DFT (r2SCAN) predicts that dilute-limit Si incorporation in Ba₂Mn₃Sb₂O₂ (space group I4/mmm) (remark: it replaces Sb; with a chemical potential of -0.84 eV for the replaced atom) has an enthalpy of dissolution of the solute from its elemental form of -0.16 eV.

DFT (r2SCAN) predicts that a dilute Sn solute in MnGa4 (space group Im-3m) (remark: it replaces Ga; with a chemical potential of -0.08 eV for the replaced atom) has an enthalpy of dissolution of the solute from its elemental form of 0.59 eV.

DFT (r2SCAN) predicts that dilute-limit Ga incorporation in Y₅Ge₃ (space group P6₃/mcm) (remark: it replaces Ge; with a chemical potential of -2.47 eV for the replaced atom) has an enthalpy of dissolution of the solute from its elemental form of -1.67 eV.

DFT (r2SCAN) gives a dilute Zn solute in L12 Ni3Pt (space group Pm-3m) (remark: it replaces Ni; with a chemical potential of -0.05 eV for the replaced atom) an enthalpy of dissolution of the solute from its elemental form of -0.67 eV.

DFT (r2SCAN) predicts that dilute-limit Al incorporation in TiCoAs (space group Pnma) (remark: it replaces As; with a chemical potential of -1.48 eV for the replaced atom) has an enthalpy of dissolution of the solute from its elemental form of -0.15 eV.

DFT (r2SCAN) predicts that dilute-limit Ir incorporation in Ta₃B₂ (space group P4/mbm) (remark: it replaces Ta; with a chemical potential of -0.17 eV for the replaced atom) has an enthalpy of dissolution of the solute from its elemental form of -0.19 eV.

DFT (r2SCAN) predicts that a dilute Ba solute in Au (space group Fm-3m) (remark: it replaces Au) has an enthalpy of dissolution of the solute from its elemental form of -0.22 eV, an enthalpy of solution at saturation of 2.79 eV, a solute-induced volume change of 22.4 Å³ per solute atom and a maximum binding energy between the solute and a neighbouring vacancy of 0.99 eV.

DFT (r2SCAN) predicts that a dilute Ga solute in SrPd2Sb2 (space group P4/nmm) (remark: it replaces Sb; with a chemical potential of -0.63 eV for the replaced atom) has an enthalpy of dissolution of the solute from its elemental form of -0.61 eV.

DFT (r2SCAN) predicts that dilute-limit Ta incorporation in ZrPdCuSi₂ (space group I-4m2) (remark: it replaces Zr; with a chemical potential of -2.37 eV for the replaced atom) has an enthalpy of dissolution of the solute from its elemental form of -0.17 eV.

DFT (r2SCAN) gives dilute-limit Ni incorporation in Zr₂TaRu₅Si₂ (space group P4/mbm) (remark: it replaces Ru; with a chemical potential of -0.37 eV for the replaced atom) an enthalpy of dissolution of the solute from its elemental form of -0.10 eV.

DFT (r2SCAN) predicts that a dilute Sn solute in Co2Al9 (space group P21/c) (remark: it replaces Al; with a chemical potential of -0.06 eV for the replaced atom) has an enthalpy of dissolution of the solute from its elemental form of 0.74 eV.

DFT (r2SCAN) predicts that dilute-limit Sn incorporation in ε-tantalum mononitride (space group P-62m) (remark: it replaces Ta; with a chemical potential of -1.69 eV for the replaced atom) has an enthalpy of dissolution of the solute from its elemental form of 2.81 eV.